optB86b-vdW predicts that Li2MgZrO4 [I-4m2] (+1.6% uniaxial strain along [001], other dimensions held) has an energy relative to the unstrained cell of 0.628 meV/atom and a uniaxial stress, positive in tension of 1.851 GPa. PET-OMAD-S (machine-learned potential) predicts that NaLiSn4As4 [P2/m, no. 10] (+0.8% biaxial strain parallel to (001)) has an energy relative to the unstrained cell of 0.927 meV/atom and a mean in-plane stress, positive in tension of 0.740 GPa. PET-MAD-S 1.6 (machine-learned potential) predicts that SnSiGe2 [I-42d, no. 122] (-2% biaxial strain parallel to (001)) has an energy relative to the unstrained cell of 6.479 meV/atom and a mean in-plane stress, positive in tension of -2.147 GPa. PET-OMat-S (machine-learned potential) gives Sn2SeTe [R-3m, no. 166] (sheared by +2.25% between the [1-100] and [0001] axes) an energy relative to the unstrained cell of 1.850 meV/atom and a shear stress of 0.889 GPa. PBE+D3(BJ) gives cristobalite-type GeO2 [P41212, no. 92] (+2.4% biaxial strain parallel to (001)) an energy relative to the unstrained cell of 2.095 meV/atom and a mean in-plane stress, positive in tension of 1.000 GPa. GFN1-xTB (tight binding) predicts that W6Mo [Fmmm, no. 69] (+2% biaxial strain in (010), no Poisson relaxation) has an energy relative to the unstrained cell of 22.63 meV/atom and a mean in-plane stress, positive in tension of 9.703 GPa. PBE predicts that Mg4Ge2SnSiN8 [P1, no. 1] (sheared by +1.5% between the [001] and [100] axes) has an energy relative to the unstrained cell of 0.746 meV/atom and a shear stress of 1.304 GPa. r²SCAN+rVV10 predicts that TaWS2Se2 [P3m1, no. 156] (+0.75% biaxial strain parallel to (0001)) has an energy relative to the unstrained cell of 1.709 meV/atom and a mean in-plane stress, positive in tension of 1.858 GPa. PBEsol predicts that Hg4SeTe3 [R3m, no. 160] (-4.5% biaxial strain in (0001), no Poisson relaxation) has an energy relative to the unstrained cell of 47.23 meV/atom and a mean in-plane stress, positive in tension of -5.550 GPa. PBE predicts that Al5PAs3Sb [Imm2, no. 44] (+2.4% biaxial strain parallel to (001)) has an energy relative to the unstrained cell of 8.472 meV/atom and a mean in-plane stress, positive in tension of 2.300 GPa. PBEsol predicts that ScInB2O6 [R-3, no. 148] (-2.4% uniaxial strain parallel to [1-100]) has an energy relative to the unstrained cell of 4.510 meV/atom and a uniaxial stress, positive in tension of -5.606 GPa. CHGNet 0.3.0+D3(BJ) (machine-learned potential) gives In4Ga4SSe7 [Pm, no. 6] (+2.4% [010] uniaxial strain, lateral dimensions fixed) an energy relative to the unstrained cell of 1.782 meV/atom and a uniaxial stress, positive in tension of 0.860 GPa. r²SCAN+D3(BJ) predicts that α-PbO (-0.5% biaxial strain parallel to (001)) has an energy relative to the unstrained cell of 0.425 meV/atom and a mean in-plane stress, positive in tension of -0.638 GPa. PET-OMAD-S (machine-learned potential) predicts that Pb2ZrTiO6 [I4mm, no. 107] (+2% biaxial strain in (100), no Poisson relaxation) has an energy relative to the unstrained cell of 8.092 meV/atom and a mean in-plane stress, positive in tension of 4.533 GPa. LDA gives hexagonal LiIO3 (+3% [0001] uniaxial strain, lateral dimensions fixed) an energy relative to the unstrained cell of 2.242 meV/atom and a uniaxial stress, positive in tension of 2.019 GPa. PBEsol predicts that MgTiO3 [C2/m, no. 12] (+1.5% biaxial strain parallel to (001)) has an energy relative to the unstrained cell of 3.924 meV/atom and a mean in-plane stress, positive in tension of 3.896 GPa.